{"compound": "Cs₂CoTiS₄", "space_group": "Fddd", "method": "r2SCAN+rVV10", "energy above the convex hull [meV atom⁻¹]": 0.0, "cohesive energy [eV/atom]": 4.36, "mass density [g cm⁻³]": 3.48}
{"compound": "Y₄In₃Al", "space_group": "P4/mmm", "method": "DFT (r2SCAN)", "Im ε_inter at ħω = 0.5 eV": 16, "Im ε_inter at ħω = 0.75 eV": 21, "Im ε_inter at ħω = 1 eV": 32, "Im ε_inter at ħω = 1.25 eV": 40, "Im ε_inter at ħω = 1.5 eV": 36, "Im ε_inter at ħω = 2 eV": 26}
{"compound": "LaIrPdSn2", "space_group": "P21/m", "method": "DFT (r2SCAN)", "Im ε_inter at ħω = 3 eV": 8.6, "Im ε_inter at ħω = 5 eV": 7.8}
{"compound": "CrNi₂Pd", "space_group": "P4/mmm", "method": "DFT (r2SCAN)", "number of electrons in occupied 3d states per Cr atom": 5.0, "normalized first moment of the occupied Cr 3d projected density of states about E_F [eV]": -2.15, "number of electrons in occupied 3d states per Ni atom": 8.8, "normalized first moment of the occupied Ni 3d projected density of states about E_F [eV]": -1.87, "number of electrons in occupied 4d states per Pd atom": 9.3, "normalized first moment of the occupied Pd 4d projected density of states about E_F [eV]": -3.21}
{"compound": "Rb₂Y₂NpO₆", "space_group": "C2/m", "method": "r2SCAN+U", "principal EFG component V_zz at the Rb site [×10²¹ V/m²]": -8.97, "EFG asymmetry (Rb)": 0.06, "Rb quadrupolar coupling constant C_Q (absolute value) [MHz]": 28.9, "highest nuclear quadrupole resonance frequency of rubidium [MHz]": 14.5, "principal EFG component V_zz at the Y site [×10²¹ V/m²]": 10.7, "EFG asymmetry (Y)": 0.11}
{"compound": "La₂FeIr₄Ge₃", "space_group": "P4̄m2", "system": "193Ir Mössbauer spectrum", "method": "DFT (r2SCAN)", "site-averaged isomer shift δ_IS (rel. to Ir metal) [mm/s]": 0.25}
{"compound": "Cs₃Hg₂Cl₂F₅", "space_group": "I4/mmm", "method": "hybrid DFT (HSE06)", "computed band-gap energy [eV]": 3.0}
{"compound": "C4H4O4Br2", "space_group": "C2/c", "method": "r2SCAN+rVV10", "hole effective mass at 3° from the a axis [m_e]": 2.0, "hole effective mass at 3° from the normal to the ab plane [m_e]": 6.4, "hole effective mass along the b axis [m_e]": 15}
{"compound": "Sr5Al2Sb6", "space_group": "Pnma", "method": "r2SCAN+rVV10", "computed SOC-corrected minimum direct gap [eV]": 1.03}
{"compound": "Sr2Zn3", "space_group": "Cmcm", "method": "DFT (r2SCAN)", "Im ε_inter at ħω = 3 eV": 3.2, "Im ε_inter at ħω = 5 eV": 2.8}
{"compound": "WMo₃B₄", "space_group": "Amm2", "method": "DFT (r2SCAN)", "450 nm reflectance [%]": 55, "550 nm reflectance [%]": 57, "633 nm reflectance [%]": 65, "650 nm reflectance [%]": 66}
{"compound": "Ba₂Rh₃IrO₁₂", "space_group": "R3m", "method": "hybrid DFT (HSE06)", "largest sphere-integrated Rh moment magnitude [Bohr magnetons]": 0.81, "largest sphere-integrated Ir moment magnitude [Bohr magnetons]": 0.60, "largest sphere-integrated O moment magnitude [Bohr magnetons]": 0.31}
{"compound": "K₄CeSm₃S₈", "space_group": "R3̄m", "method": "r2SCAN+rVV10", "effective mass of electrons [m_e]": 0.67}
{"compound": "La₃BiMn₈O₂₀", "space_group": "Pm", "method": "r2SCAN+U", "average Bader charge of La [e]": 2.21, "average Bader charge of Bi [e]": 2.04, "average Bader charge of Mn [e]": 1.90, "average Bader charge of O [e]": -1.19}
{"compound": "La6PdGe2", "space_group": "P-62m", "method": "DFT (r2SCAN)", "maximum ρλ over the transport axes [×10⁻¹⁶ Ω m²]": 35.7, "charge-current spin polarization P_j [%]": 54}
{"compound": "Li₂PbZnO₄", "space_group": "P2/m", "method": "DFT (r2SCAN)", "average volume per atom [A^3/atom]": 11}